Simulation summary

Measurements on Pd2Sn (paolovite, Pnma) at ambient pressure find a density of 11.08 g/cm³ (calculated from cell, X-ray). At the PBEsol level, Pd2Sn (P63/mmc) (at 10 GPa) shows a unit-cell parameter a of 4.431 Å, a c of 5.497 Å, a density ρ of 11.78 g/cm³, an avg. NN distance r$_{NN}$ of 2.622 Å and a mean first-shell distance ⟨R⟩ for the Pd site of 2.838 Å.

According to PBE, BaSrTi2O6 (Amm2) (+1.5% uniaxial strain along [010]) has a unit-cell parameter a of 3.950 Å, a lattice constant b of 8.038 Å, a c of 8.158 Å, a density ρ of 5.343 g/cm³, an avg. NN distance r$_{NN}$ of 2.085 Å and a distance from barium to the closest atom in its first coordination shell of 2.792 Å.

In experiments on Cu2CdSnSe4 (I-42m), a = 5.831, c = 11.394 Å (stannite, 300 K) and the density is 5.75 g/cm³ (tetragonal, experimental). According to PBEsol, stannite Cu$_{2}$CdSnSe$_{4}$ (I$\bar{4}$2m) has a unit-cell parameter a of 5.805 Å, a c of 11.39 Å, a density ρ of 5.831 g/cm³ and an avg. NN distance r$_{NN}$ of 2.448 Å.

According to PBEsol, CsBC$_{7}$ (Amm2) has a unit-cell parameter a of 5.937 Å, a lattice constant b of 5.054 Å, a c of 8.756 Å, a density ρ of 2.879 g/cm³ and an avg. NN distance r$_{NN}$ of 1.641 Å.